Calculated properties

PBE+D3(BJ) predicts that the point defect $\mathrm{Te_{Br}}$ (next to 3 Pb) in Pb$_2$SnBr$_2$I$_4$ (P3m1) (1 in 8) has a total spin magnetic moment of the cell of 0.999 μ_B and a maximum spin magnetic moment on a single atom of 0.265 μ_B.